First-principles data

hexagonal La6MnTe2 [#189]
functional: r²SCAN+rVV10
D(EF): 0.91 per eV per atom

monoclinic Al2BiPd8 [#8]
functional: r2SCAN
D(EF): 0.41 per eV per atom

Y3FeAl3Ge2 [P-62m]
functional: r2SCAN
D(EF): 0.094 per eV per atom

monoclinic Ag2AlSc8 [#12]
functional: r2SCAN
D(EF): 1.21 per eV per atom

Zr2Ni3Al5 [Cmc21]
functional: r2SCAN
D(EF): 0.40 per eV per atom

AgAu2Sn6 [C2/m]
functional: r2SCAN
D(EF): 0.29 per eV per atom

Ba2Sr2Ca [Immm]
functional: r2SCAN
D(EF): 0.48 per eV per atom

RhInGa [Pnma]
functional: r2SCAN
D(EF): 0.30 per eV per atom

La4Zn3Bi8 [I-42m]
functional: r²SCAN+rVV10
D(EF): 0.26 per eV per atom

monoclinic La2PPt6 [#12]
functional: r2SCAN
D(EF): 0.32 per eV per atom

orthorhombic B5CuNi12 [#71]
functional: r2SCAN
D(EF): 0.48 per eV per atom

tetragonal GaGe4Ni3Sr2 [#115]
functional: r2SCAN
D(EF): 0.42 per eV per atom

orthorhombic Pt2Sb [#41]
functional: r2SCAN
D(EF): 0.47 per eV per atom

tetragonal GaNiS2 [#115]
functional: r2SCAN
D(EF): 0.23 per eV per atom

orthorhombic Ca4Ga3In [#25]
functional: r2SCAN
D(EF): 0.42 per eV per atom

monoclinic FeNb2Se4 [#12]
functional: r2SCAN
D(EF): 0.30 per eV per atom